DFT results

- beta-manganese dioxide (P4_2/mnm), +2.25% shear, axes [100] and [001]: DFT-PBEsol mean distance to the nearest neighbour 1.860 Å, shortest distance from Mn to its first shell of neighbours 1.860 Å, longest distance from Mn to its first shell of neighbours 1.877 Å
- ordered WSe0.5Te1.5, two-dimensional crystal: DFT-PBE mean distance to the nearest neighbour 2.647 Å, height between the outermost atoms 3.711 Å, lattice constant a 3.497 Å, lattice constant b 6.050 Å, mean distance from the W site to its 6 nearest neighbours 2.694 Å
- PbZrS3 (Pnma), -3.6% biaxial (010) strain at constant perpendicular cell length: DFT-PBE mean distance to the nearest neighbour 2.582 Å, shortest distance from S to its first shell of neighbours 2.493 Å, longest distance from S to its first shell of neighbours 2.931 Å
- ordered GaTe0.25Se0.75 (P3m1), +1.5% [1-100] uniaxial strain, lateral dimensions fixed: PBE+D3(BJ) mean distance to the nearest neighbour 2.497 Å, shortest distance from Se to its first shell of neighbours 2.510 Å, longest distance from Se to its first shell of neighbours 2.523 Å
- MgGePBi (R3m), on the lattice of MgGePSb: DFT-PBE mean distance to the nearest neighbour 2.543 Å, mean distance from the Bi site to its 4 nearest neighbours 2.810 Å
- SnBiSbTe4, two-dimensional crystal, +1% in-plane uniaxial strain perpendicular to the shortest lattice vector: DFT-PBE mean distance to the nearest neighbour 3.107 Å, height between the outermost atoms 11.18 Å, shortest distance from Sb to its first shell of neighbours 3.029 Å, longest distance from Sb to its first shell of neighbours 3.226 Å, transverse strain in the plane -0.226 %
- Cr2Se3 (R-3), +2.25% uniaxial strain along [0001], other dimensions held: DFT-PBEsol mean distance to the nearest neighbour 2.495 Å, shortest distance from Se to its first shell of neighbours 2.493 Å, longest distance from Se to its first shell of neighbours 2.505 Å
- GST124 (R3m), +5.4% shear, axes [1-100] and [11-20]: rev-vdW-DF2 mean distance to the nearest neighbour 2.963 Å, shortest distance from Sb to its first shell of neighbours 2.983 Å, longest distance from Sb to its first shell of neighbours 3.222 Å